First-principles data

## Na5Li3F8 in I4/mmm
SevenNet-0+D3(BJ) (machine-learned potential) results
highest zone-centre vibration of the computed cell: 394.3 cm⁻¹

## ordered HfMo<sub>0.5</sub>W<sub>0.5</sub>O<sub>5</sub> in Cm
MACE-MPA-0 (machine-learned potential) results
highest zone-centre vibration of the computed cell: 912.3 cm⁻¹
energy of mixing from HfWO5 and HfMoO5 in the Pm structure: 2.381 meV/atom

## AlBN<sub>2</sub> in Amm2
vdW-DF results
highest zone-centre vibration of the computed cell: 1308 cm⁻¹

## Ag<sub>2</sub>Nb<sub>2</sub>N<sub>3</sub>F<sub>3</sub> in C2
SevenNet-0 (machine-learned potential) results
highest zone-centre vibration of the computed cell: 892.5 cm⁻¹

## B2CS, sheet
PET-OMAD-S (machine-learned potential) results
highest zone-centre vibration of the computed cell: 958.4 cm⁻¹

## Sn2ZrTiO6 in P4mm
DFT-PBE results
highest zone-centre vibration of the computed cell: 783.4 cm⁻¹
hole mass (harmonic mean over directions): 0.541 m_e

## cubic lead titanium oxide in Pm-3m
DFT-PBE results
highest zone-centre vibration of the computed cell: 765.5 cm⁻¹

## AlBP<sub>2</sub> in P-4m2
DFT (LDA) results
highest zone-centre vibration of the computed cell: 671.5 cm⁻¹